ferroelectric orthorhombic HfO2, pair made of a substitutional carbon impurity at the oxygen site and a substitutional silicon impurity at the hafnium site (C_{O}–Si_{Hf}), defect charge +2, O site with CN = 4, C1 point symmetry by RPBE at r2SCAN's lattice (remark: the structure may be metastable in r2SCAN) -> bond length C-O (the shortest at the defect, 96-site cell, one k-point) 1.459 Å, mean distance from Si to 3 O neighbours (for the defect's Si, 96-site cell, one k-point) 1.683 Å